First-principles data

Calculations on amorphous tin germanium indium oxide (Ge/(Sn+Ge+In) = 0.28, In/(Sn+Ge+In) = 0.14) with r²SCAN+rVV10 (remark: a learned potential made the glass) yield a density ρ of 6.00 g/cm3. Calculations on amorphous HfSiAlON (21 at.% Hf, 15.2 at.% Si, 2.7 at.% Al, 30.6 at.% O and 30.6 at.% N) with r²SCAN+rVV10 (remark: a learned potential made the glass; this method failed its lab check; its conductivities tend to be low) yield an Allen–Feldman thermal conductivity κAF at T = 100 K of 0.322 W m⁻¹ K⁻¹, an Allen–Feldman thermal conductivity κAF at T = 150 K of 0.452 W m⁻¹ K⁻¹, an Allen–Feldman thermal conductivity κAF at T = 200 K of 0.557 W m⁻¹ K⁻¹, an Allen–Feldman thermal conductivity κAF at T = 250 K of 0.639 W m⁻¹ K⁻¹, an Allen–Feldman thermal conductivity κAF at T = 400 K of 0.786 W m⁻¹ K⁻¹ and an Allen–Feldman thermal conductivity κAF at T = 500 K of 0.837 W m⁻¹ K⁻¹.